HSE06 on r2SCAN geometries run on Si (space group Fd-3m), Ge interstitial at the 30° Shockley partial dislocation, Burgers vector 1/6⟨112⟩, line along ⟨110⟩, glide plane (111), core structure: glide set, with its core atoms paired along the line, one defect per 15.4 Å of line (remark: not checked against measurements) finished: ground-state charge of the core-segregated defect with E_F at the middle of the band gap = 0.00 e, ground-state charge of the defect in bulk material away from the dislocation, E_F at the middle of the band gap = 2 e, +1/0 charge-state transition energy at the dislocation core, referenced to the bulk valence band edge = 0.57 eV, +2/0 charge-state transition energy in the bulk crystal, away from the dislocation, referenced to the bulk valence band edge = 0.63 eV